Calculated properties

Formula; System; Method; Remark; Harmonic Gibbs free energy of adsorption at 10 Pa and 200 °C [eV]; Harmonic Gibbs free energy of adsorption at 10 Pa and 300 °C [eV]; Harmonic Gibbs free energy of adsorption at 10 Pa and 400 °C [eV]
cyclo-CH(CH2CH3)CH2CH2CH2CH2CH2 adsorbed on Mo(110); -; optB88-vdW//rev-vdW-DF2; the same calculation in rev-vdW-DF2 missed its lab check on binding energies; 0.24; 0.49; 0.74
cyclo[CH(SiH3)CHCHCHCH] adsorbed on Si-terminated C49-TiSi2(021) (axes a < c < b); -; rev-vdW-DF2; this method missed its lab check on binding energies; -0.17; 0.17; 0.50
Ru(acac)3 on Ru(10-15); acac: acetylacetonate; RPBE//rev-vdW-DF2; the same calculation in rev-vdW-DF2 missed its lab check on binding energies; 0.29; 0.67; 1.05
SiH3N(CH3)2 surface species on an MoSi2(112) slab (tetragonal, Si-terminated); -; rev-vdW-DF2; this method missed its lab check on binding energies; 0.12; 0.40; 0.67